formula & case & functional & remark & result \\
\hline
amorphous In-Ga-Zn oxide (In:Ga:Zn = 1:1:4) & H on metal at interstitial H (charge -1) & r²SCAN & such values missed their lab check, which had only other elements; a learned potential made the glass; some sites include a lasting rearrangement of the glass; most sites probably have a lower form & size of the quadrupole coupling C_Q of ²H (mean over 16 sites) 0.060 MHz; size of the quadrupole coupling C_Q of ²H (lowest of 16 sites) 0.033 MHz; size of the quadrupole coupling C_Q of ²H (highest of 16 sites) 0.084 MHz; scatter (1σ) of the size of the quadrupole coupling C_Q of ²H (over 16 sites) 0.015 MHz; size of the quadrupole coupling C_Q of ²H (mean over the 3 sites where it's bonded to 1 In and 1 Zn) 0.056 MHz; size of the quadrupole coupling C_Q of ²H (mean over the 6 sites where it's bonded to 2 Zn) 0.052 MHz \\
a-InGaZnO (In:Ga:Zn = 1:1:2) & H on metal at an O vacancy holding two H (charge 0) & r²SCAN & such values missed their lab check, which had only other elements; a learned potential made the glass; some sites include a lasting rearrangement of the glass & size of the quadrupole coupling C_Q of ²H (mean over 10 sites) 0.067 MHz; size of the quadrupole coupling C_Q of ²H (lowest of 10 sites) 0.051 MHz; size of the quadrupole coupling C_Q of ²H (highest of 10 sites) 0.087 MHz; scatter (1σ) of the size of the quadrupole coupling C_Q of ²H (over 10 sites) 0.011 MHz \\
a-InZnO (In:Zn = 1:1) & hydroxyl's H at interstitial H (charge +1) & HSE06 on r²SCAN geometries & such values missed their lab check, which had only other elements; a learned potential made the glass; some sites aren't minima in HSE06; most sites include a lasting rearrangement of the glass & size of the quadrupole coupling C_Q of ²H (mean over the 3 sites where its O is bonded to 1 In and 2 Zn) 0.256 MHz; size of the quadrupole coupling C_Q of ²H (mean over the 3 sites where its O is bonded to 3 Zn) 0.192 MHz \\
amorphous InGaZnO4 (cooled at 270 K/ps) & hydroxyl's H at an O vacancy holding two H (charge +2) & r²SCAN & such values missed their lab check, which had only other elements; a learned potential made the glass; some sites include a lasting rearrangement of the glass & size of the quadrupole coupling C_Q of ²H (mean over 8 sites) 0.251 MHz; size of the quadrupole coupling C_Q of ²H (lowest of 8 sites) 0.220 MHz; size of the quadrupole coupling C_Q of ²H (highest of 8 sites) 0.267 MHz; scatter (1σ) of the size of the quadrupole coupling C_Q of ²H (over 8 sites) 0.019 MHz \\
a-InZnO (In:Zn = 1:3) & H on metal at an O vacancy holding two H (charge 0) & r²SCAN & such values missed their lab check, which had only other elements; a learned potential made the glass; some sites include a lasting rearrangement of the glass & size of the quadrupole coupling C_Q of ²H (mean over 8 sites) 0.065 MHz; size of the quadrupole coupling C_Q of ²H (lowest of 8 sites) 0.050 MHz; size of the quadrupole coupling C_Q of ²H (highest of 8 sites) 0.076 MHz; scatter (1σ) of the size of the quadrupole coupling C_Q of ²H (over 8 sites) 0.011 MHz; size of the quadrupole coupling C_Q of ²H (mean over the 3 sites where it's bonded to 1 In and 1 Zn) 0.069 MHz; size of the quadrupole coupling C_Q of ²H (mean over the 3 sites where it's bonded to 2 Zn) 0.067 MHz \\
a-InZnO (In:Zn = 5:1) & hydroxyl's H at interstitial H (charge -1; with two electrons trapped on metals) & r²SCAN & such values missed their lab check, which had only other elements; a learned potential made the glass; most sites may ionize in a larger cell; most sites include a lasting rearrangement of the glass; most sites are probably less stable than at charge +1 & size of the quadrupole coupling C_Q of ²H (mean over 8 sites) 0.196 MHz; size of the quadrupole coupling C_Q of ²H (lowest of 8 sites) 0.112 MHz; size of the quadrupole coupling C_Q of ²H (highest of 8 sites) 0.281 MHz; scatter (1σ) of the size of the quadrupole coupling C_Q of ²H (over 8 sites) 0.057 MHz \\
amorphous In-Ga-Zn oxide (In:Ga:Zn = 5:1:3) & H on metal at interstitial H (charge -1) & HSE06 on r²SCAN geometries & such values missed their lab check, which had only other elements; a learned potential made the glass; some sites include a lasting rearrangement of the glass; most sites probably have a lower form & size of the quadrupole coupling C_Q of ²H (mean over 16 sites) 0.053 MHz; size of the quadrupole coupling C_Q of ²H (lowest of 16 sites) 0.023 MHz; size of the quadrupole coupling C_Q of ²H (highest of 16 sites) 0.099 MHz; scatter (1σ) of the size of the quadrupole coupling C_Q of ²H (over 16 sites) 0.023 MHz; size of the quadrupole coupling C_Q of ²H (mean over the 4 sites where it's bonded to 2 In) 0.043 MHz; size of the quadrupole coupling C_Q of ²H (mean over the 5 sites where it's bonded to 1 In and 1 Zn) 0.061 MHz \\
a-InGaZnO (In:Ga:Zn = 2:3:1) & H on metal at an O vacancy holding one H (charge +1) & LAK on r²SCAN geometries & such values missed their lab check, which had only other elements; a learned potential made the glass; some sites include a lasting rearrangement of the glass & size of the quadrupole coupling C_Q of ²H (mean over 6 sites) 0.081 MHz; size of the quadrupole coupling C_Q of ²H (lowest of 6 sites) 0.064 MHz; size of the quadrupole coupling C_Q of ²H (highest of 6 sites) 0.103 MHz; scatter (1σ) of the size of the quadrupole coupling C_Q of ²H (over 6 sites) 0.016 MHz \\